[B2GP-PLYP-D3(BJ)//ωB97X-D3(BJ)] dissociative attachment process e + SnH(SiH3) → H⁻ + Sn(SiH3) in the gas phase (remark: not checked against measurements): thermochemical reaction threshold ΔE(0 K) = 1.96 eV
[r2SCAN + Boltzmann transport with a constant mean free path] CaBe2Ge2 (P4/nmm), r2SCAN-optimized geometry (remark: this method missed its lab check; so anisotropic that a polycrystal's value can lie far from the mean): ordinary R_H (B ∥ a, B → 0, 295 K) = 6.08 ×10⁻¹⁰ m³/C, ordinary part of the weak-field Hall coefficient at 295 K for H//c (R_H < 0 if electron-like) = 2.06 ×10⁻¹⁰ m³/C, direction-averaged ordinary low-field Hall coefficient R_H at 295 K (negative for electrons) = 4.74 ×10⁻¹⁰ m³/C